formula  system  theory  enthalpy of mixing from the two-dimensional end members TaRhTe4 and TaRhS4 of the same structure type [meV per atom]
TaRhTe2S2  2D sheet  PET-MAD-S 1.6 (machine-learned potential)  -47.45